Calculated properties

ScRhPb (#62) by hybrid DFT (HSE06) → formation energy -0.70 eV per atom
AsSnPS6 (#146) by PBEsol+D3(BJ) (remark: doubtful: it includes the strain energy of another functional's geometry) → formation energy -0.25 eV per atom
Ga5N2Sb3 (R3m) by DFT (r2SCAN) → formation energy 0.13 eV per atom
NiFe (#131), started as P42/mmc by SevenNet-l3i5 (machine-learned potential) → formation energy -0.09 eV per atom
1T-GeS2 (P-3m1) by HSE06+D3(BJ) (remark: doubtful: it includes the strain energy of another functional's geometry) → formation energy -0.39 eV per atom [observed: GeS2 (phase not stated): formation enthalpy -125.4 kJ/mol, or -0.4332 eV/atom (298 K)]
BeSiSb2 (#39) by DFT (r2SCAN) → formation energy 0.07 eV per atom
AuSn2Bi (P21/m) by DFT (PBEsol) → formation energy -0.08 eV per atom
W3NbSi8 (Cmmm) by DFT (r2SCAN) → formation energy -0.34 eV per atom
Sr3Nb2O8 (R-3m) by DFT (PBEsol) → formation energy -2.98 eV per atom
Cu3Bi3Te5Se (#8) by PET-OMAD-S (machine-learned potential) → formation energy -0.07 eV per atom
ZrW2S8 (#164) by rev-vdW-DF2 → formation energy -0.60 eV per atom
V2MoO6 (#162) by DFT (r2SCAN) → formation energy -2.45 eV per atom
Nb3MoRu2 (P4/mmm) by hybrid DFT (HSE06) (remark: doubtful: it includes the strain energy of another functional's geometry) → formation energy -0.36 eV per atom
Pt4Cu3Sn (#139) by MACE-MPA-0 (machine-learned potential) → formation energy -0.27 eV per atom
Sn4Si3 (#160) by PET-OMat-S (machine-learned potential) → formation energy 0.17 eV per atom
Cs2MgGe (#63) by PBEsol+D3(BJ) (remark: doubtful: it includes the strain energy of another functional's geometry) → formation energy -0.10 eV per atom
Cu3Ag (Pmm2) by hybrid DFT (HSE06) → formation energy 0.08 eV per atom
WMoSe3Te (#164) by rev-vdW-DF2 → formation energy -0.47 eV per atom
TiVMoGa4 (#119) by PET-OMAD-S (machine-learned potential) → formation energy -0.31 eV per atom
Y2ScIrIn3Sn2 (#38) by hybrid DFT (HSE06) → formation energy -0.73 eV per atom
AgCuSnTe3 (P21/m) by hybrid DFT (HSE06) (remark: doubtful: it includes the strain energy of another functional's geometry) → formation energy -0.09 eV per atom
ZrAuSn (Pnma) by DFT (PBEsol) → formation energy -0.53 eV per atom
Ni3AgSn3 (Cm) by PET-OMat-S (machine-learned potential) → formation energy -0.10 eV per atom
Ga3PAs2 (#71) by rVV10 → formation energy 0.01 eV per atom
Rb3SeO4F (I4/mcm) by DFT (PBEsol) → formation energy -1.74 eV per atom
C2N4O4S3 (#15) by DFT-LDA (remark: doubtful: it includes the strain energy of another functional's geometry) → formation energy -0.21 eV per atom
CdZn2STe2 (#21) by MS-B86bl (remark: doubtful: it includes the strain energy of another functional's geometry) → formation energy -0.30 eV per atom
Sr2AsI (#166) by DFT-LDA (remark: doubtful: it includes the strain energy of another functional's geometry) → formation energy -1.60 eV per atom
TaPd (#129) by BLYP → formation energy -0.35 eV per atom
AuIn2SnBi (#156) by r2SCAN+rVV10 (remark: doubtful: it includes the strain energy of another functional's geometry) → formation energy -0.04 eV per atom
Si2Te3 (P-31m) by hybrid DFT (HSE06) (remark: doubtful: it includes the strain energy of another functional's geometry) → formation energy 0.01 eV per atom [observed: Si2Te3 (P-31c): formation enthalpy -18.3 kcal/mol, or -0.159 eV/atom (mass spectrometry of vapour)]
PbZnTe2 (R-3m) by DFT (r2SCAN) → formation energy -0.33 eV per atom